Calculated properties

Within r2SCAN+rVV10, the etch step (*Si)CF3 + HF(g) → *SiF + CHF3(g) (HF breaking the last C-Si back bond; once the site has reacted with 2 F2; C in place of the reacting Si atom) on dimerized Si(100)-(2×1) with one terminal Si-F bond per dimer atom (1.18 nm² surface cell) (remark: this method missed its lab check on barriers; may include the relief of strain in an etched pit) is found to have a ΔE‡_rev (adsorbed products → TS) of 3.29 eV.